DFT results

Li2TaSbO6 [R3] / r2SCAN / density: 6.60 g cm⁻³ / atomization energy per atom: 5.46 eV/atom
Co7Pt6 [R-3m] / r2SCAN / density: 15.48 g cm⁻³ / energy relative to competing phases: 40 meV atom⁻¹ / atomization energy per atom: 5.26 eV/atom / DOS at the Fermi level: 0.74 per eV per atom